{"compound": "cubic perovskite lanthanum titanium trioxide", "system": "+2.4% biaxial strain in the (001) plane, other dimensions held", "method": "PBEsol", "density of states within about 0.2 eV of the Fermi energy [states/eV per atom]": 0.414, "E_strained − E_unstrained [meV/atom]": 18.23, "average in-plane stress (tensile positive) [GPa]": 9.742}
{"compound": "SrTiO3", "space_group": "Amm2", "system": "-3% uniaxial strain along [001]", "method": "LDA", "remark": "doubtful", "E_strained − E_unstrained [meV/atom]": 10.90, "uniaxial tensile stress (negative in compression) [GPa]": -10.12}
{"compound": "calcite-type vanadium borate", "method": "AM05", "density of states within about 0.2 eV of the Fermi energy [states/eV per atom]": 0.426, "spin polarization around the Fermi energy [%]": 100, "max. atomic spin moment m_s [μB]": 1.910}
{"compound": "HfZrTi₂O₈", "space_group": "No. 47", "system": "-2% biaxial strain in the (001) plane", "method": "r2SCAN", "remark": "doubtful", "average electron effective mass [m_0]": 1.05}
{"compound": "ordered InP₀.₂As₀.₈", "space_group": "No. 119", "method": "r2SCAN", "volume [Å³/atom]": 27.9}
{"compound": "GaAlNP", "space_group": "No. 25", "system": "+1.5% uniaxial strain along [100]", "method": "PET-OMAD-S (machine-learned potential)", "volume [Å³/atom]": 15.2}
{"compound": "Cd₄SSe₂Te", "space_group": "No. 156", "system": "+1% biaxial strain in the (0001) plane, other dimensions held", "method": "PBE", "E_strained − E_unstrained [meV/atom]": 1.572, "average in-plane stress (tensile positive) [GPa]": 0.955}
{"compound": "WS₂ (tungsten disulfide)", "system": "two-dimensional crystal, on the lattice of WSe2", "method": "optB88-vdW", "remark": "without LO-TO splitting", "highest optical phonon frequency at Γ [cm^-1]": 400}
{"compound": "Sc₅InN₆", "space_group": "No. 12", "system": "+1% biaxial strain in the (001) plane", "method": "PBEsol", "remark": "doubtful: the k-points may have missed a band edge, or a crossing of bands", "average electron effective mass [m_0]": 0.36}
{"compound": "LiSr₂CoN₂", "space_group": "No. 136", "system": "spins alternating (001) planes", "method": "PBE", "magnetic moment [Bohr magnetons per atom]": 0.00}
{"compound": "Rb₂MoO₄ (rubidium molybdate)", "space_group": "No. 12", "system": "+1% uniaxial strain along [100]", "method": "PBE", "lattice parameter along the a axis [angstrom]": 13.13, "b-axis lattice constant [angstrom]": 6.369, "cell length c [angstrom]": 7.997, "D_calc [g cm⁻³]": 3.662, "average nearest-neighbour interatomic distance [angstrom]": 2.097, "minimum distance from O to its nearest neighbors [angstrom]": 1.783, "observed": "unstrained Rb2MoO4 (I, monoclinic, C2/m): density 3.877 g/cm³ (X-ray powder diffraction)"}
{"compound": "WHfS₃Te", "space_group": "No. 156", "method": "PBE+D3(BJ)", "enthalpy of formation [eV per atom]": -0.83}